Crystal	Symmetry	Case	Functional	Result
CdGa₂S₄	I4̄	on the lattice of CoGa2S4	DFT (PBEsol)	lowest optical phonon at the zone centre (negative if imaginary) 81.16 cm⁻¹
ScMgAu₂	P4/mmm	-	PET-OMat-S (machine-learned potential)	lowest optical phonon at the zone centre (negative if imaginary) 60.31 cm⁻¹
PbCdSnS₃	P3m1	-1.5% biaxial strain in the (0001) plane	DFT (PBEsol)	lowest optical phonon at the zone centre (negative if imaginary) 56.27 cm⁻¹
D019 WCo₃	P6₃/mmc	-2% uniaxial strain along [0001]	DFT (PBEsol)	lowest optical phonon at the zone centre (negative if imaginary) 109.2 cm⁻¹
8H-ZnS	-	-3.6% biaxial strain in the (10-10) plane	Stillinger-Weber (force field)	lowest optical phonon at the zone centre (negative if imaginary) 42.50 cm⁻¹
Mg2GeO4	Imma	-	HISS	lowest optical phonon at the zone centre (negative if imaginary) 165.4 cm⁻¹
YAgS2	P212121	-	DFT (PBEsol)	lowest optical phonon at the zone centre (negative if imaginary) 35.84 cm⁻¹; mean electronic relative permittivity 8.089; long-wavelength refractive index (mean over directions) 2.844
ScFBrI	R3m	-	HSE06+D3	lowest optical phonon at the zone centre (negative if imaginary) 78.32 cm⁻¹
CsCl₃	R3̄m	-	DFT (PBEsol)	lowest optical phonon at the zone centre (negative if imaginary) 40.02 cm⁻¹; mean electronic relative permittivity 2.417; long-wavelength refractive index (mean over directions) 1.555; birefringence (extraordinary less ordinary index) 0.451
CsAsSTe	R3m	-	hybrid DFT (HSE06)	lowest optical phonon at the zone centre (negative if imaginary) -74.55 cm⁻¹
YV₂Sn₂	I4/mmm	-	hybrid DFT (HSE06)	lowest optical phonon at the zone centre (negative if imaginary) 62.08 cm⁻¹
NbCd₂	P6/mmm	-	DFT (PBEsol)	lowest optical phonon at the zone centre (negative if imaginary) 47.37 cm⁻¹
CdZn₂Te₃	P3m1	-	Stillinger-Weber (force field)	lowest optical phonon at the zone centre (negative if imaginary) 44.79 cm⁻¹
TaCo2Al	P4/mmm	-	hybrid DFT (HSE06)	lowest optical phonon at the zone centre (negative if imaginary) 144.9 cm⁻¹
Rh2NiIn4	I4/mmm	-	DFT (PBEsol)	lowest optical phonon at the zone centre (negative if imaginary) 36.98 cm⁻¹; resistivity from phonons at 300 K (in the basal plane) 14.98 μΩ cm; resistivity from phonons at 300 K (along c) 23.37 μΩ cm; electron-phonon coupling constant λ 0.384; electrons' mean free path at 300 K 7.953 nm
ordered Hf₀.₅Zr₀.₅Ni₂Al	P6̄m2	-	DFT (PBEsol)	lowest optical phonon at the zone centre (negative if imaginary) 116.0 cm⁻¹; resistivity from phonons at 300 K (in the basal plane) 19.35 μΩ cm; resistivity from phonons at 300 K (along c) 24.47 μΩ cm; electron-phonon coupling constant λ 0.413; electrons' mean free path at 300 K 5.426 nm